{"formula": "MnAs2F12", "case": "free-standing 2D crystal", "xc": "LDA+U", "CBM depth below vacuum [eV]": 6.03}
{"formula": "orthorhombic CdZn3STe3", "sg": "Pmm2", "case": "neutral point defect v_Te (next to 2 Cd and 2 Zn), periodic cell with 32 atoms", "xc": "DD-RSH-CAM", "theoretical largest energy gap near the Fermi level [eV]": 2.231, "theoretical energy of the lowest unoccupied state relative to the highest occupied state [eV]": 2.231}
{"formula": "Rh4Co", "sg": "I4/m", "case": "(110) surface, 4.2 Å film", "xc": "HISS", "net spin moment [μ_B/atom]": 1.70}
{"formula": "orthorhombic rubidium platinum sulfide Rb2Pt3S4", "sg": "Fmmm", "case": "point defect Bi_S, sublattice concentration 1/16", "xc": "AM05", "M_tot per cell [μB]": 0.916, "maximum local spin moment [μB]": 0.141}
{"formula": "VPt7", "sg": "I4/mmm", "xc": "HSE06", "theoretical bandgap [eV]": 0.00}
{"formula": "triclinic Mg-Ag compound Mg13Ag2", "sg": "P-1", "case": "point defect Cd_Ag, sublattice concentration 1/6", "xc": "r²SCAN", "remark": "doubtful: the k-mesh, or the interpolation on it, may be too coarse", "substitution energy E_sub [eV]": 0.28}
{"formula": "orthorhombic gallium nickel antimonide Ga7NiSb8", "sg": "Fmm2", "case": "closely spaced impurity pair", "xc": "r²SCAN", "shortest Ni···Ni pair distance d_min [Å]": 4.148}
{"formula": "tetragonal zirconium niobium carbide Zr4NbC4", "sg": "I4/m", "case": "point defect Hf_Zr, sublattice concentration 1/16", "xc": "HSE06", "electronic density of states near the Fermi level (within about 0.4 eV) [states/eV per atom]": 0.348}
{"formula": "tetragonal Mn-Fe-Ni compound MnFeNi2", "sg": "P4/mmm", "case": "point defect Al_Ni, sublattice concentration 1/16", "xc": "optPBE-vdW", "electronic density of states near the Fermi level (within about 0.4 eV) [states/eV per atom]": 1.063, "M_tot per cell [μB]": 0.002, "maximum local spin moment [μB]": 2.762}
{"formula": "tetragonal Ga4N3P", "sg": "I-42m", "case": "point defect C_N (site 2 of 2), with 8.33% carbon", "xc": "r²SCAN", "remark": "doubtful", "M_tot per cell [μB]": 0.333, "maximum local spin moment [μB]": 0.114}
{"formula": "Sr3IrO6", "sg": "P21/c", "case": "neutral Sr vacancy (8-fold site), 40-atom cell, from the pure elements", "xc": "r²SCAN", "remark": "not the ground state", "energy of formation [eV]": 7.44}
{"formula": "monoclinic strontium nickel tin nitride Sr2Ni2Sn2N", "sg": "C2/m", "xc": "SevenNet-l3i5 (machine-learned potential)", "atomic volume [Å³/atom]": 21.6}
{"formula": "rhombohedral Zr-Rh-Cu compound Zr4RhCu3", "sg": "R-3m", "case": "point defect Pt_Rh, sublattice concentration 1/4", "xc": "SOGGA", "electronic density of states near the Fermi level (within about 0.4 eV) [states/eV per atom]": 0.892}
{"formula": "tetragonal Pt-Cu compound Pt4Cu", "sg": "I4/m", "case": "(110) slab, 8.6 Å slab", "xc": "LDA", "remark": "doubtful: it includes the strain energy of another functional's geometry", "surface energy σ [J m-2]": 2.94}
{"formula": "orthorhombic titanium niobium germanide Ti2NbGe6", "sg": "C222", "case": "(001) slab, 6.7 Å slab", "xc": "r2SCAN+D3(BJ)", "work function φ [eV]": 4.21}
{"formula": "trigonal zinc perrhenate (ZnRe2O8)", "sg": "P-3m1", "case": "free-standing 2D crystal, 2-layer-thick film", "xc": "HSE03", "theoretical min. direct gap [eV]": 5.151}
{"formula": "rhombohedral indium lead bromide In2PbBr6", "sg": "R3", "case": "neutral point defect Cu_i, periodic cell with 36 atoms", "xc": "r²SCAN", "max. displacement of host atoms [Å]": 0.450}
{"formula": "Rb2MgCdF6", "sg": "Fm-3m", "case": "(110) surface, 9.0 Å film", "xc": "HSE12s", "remark": "doubtful: it includes the strain energy of another functional's geometry", "surface energy σ [J m-2]": 0.82}
{"formula": "rhombohedral cadmium mercury zinc sulfide CdHg2Zn2S5", "sg": "R3m", "case": "(11-20) slab, 6.0 Å slab", "xc": "HSE06", "ionization potential (IP) [eV]": 6.45}
{"formula": "trigonal molybdenum cobalt nickel silicide Mo2CoNi2Si4", "sg": "P-3m1", "case": "(10-10) slab, 6.5 Å slab", "xc": "HSEsol", "work function φ [eV]": 4.81}
{"formula": "tetragonal barium niobium rhodium arsenide BaNbRhAs2", "sg": "I-4m2", "case": "(100) slab, 10.2 Å slab", "xc": "HSE06", "work function φ [eV]": 3.93}
{"formula": "orthorhombic lutetium scandium hafnium oxide LuScHfO5", "sg": "Cmc21", "case": "neutral point defect v_O (site 1 of 5), 32-atom supercell, elemental reference states", "xc": "r²SCAN", "energy of formation [eV]": 6.91}
{"formula": "rhombohedral Pt-Ni compound PtNi3", "sg": "R-3m", "case": "(10-10) slab, 6.0 Å slab", "xc": "BEEF-vdW", "remark": "doubtful: it includes the strain energy of another functional's geometry", "surface energy σ [J m-2]": 1.91}
{"formula": "monoclinic Sn2GeS2Se4", "sg": "C2/m", "case": "free-standing 2D crystal, 2-layer-thick film", "xc": "LDA", "CBM depth below vacuum [eV]": 5.76}